{"formula": "C7H3NF2", "sg": "P-1", "xc": "r2SCAN+rVV10", "mean Bader basin volume V_Bader of C [Å³]": 9.8, "mean Bader basin volume V_Bader of H [Å³]": 5.9, "mean Bader basin volume V_Bader of N [Å³]": 22.2, "mean Bader basin volume V_Bader of F [Å³]": 15.4}
{"formula": "PbDyCuSe3", "sg": "Pnma", "xc": "r2SCAN", "mean Bader basin volume V_Bader of Pb [Å³]": 24.8, "mean Bader basin volume V_Bader of Dy [Å³]": 16.1, "mean Bader basin volume V_Bader of Cu [Å³]": 14.2, "mean Bader basin volume V_Bader of Se [Å³]": 30.2}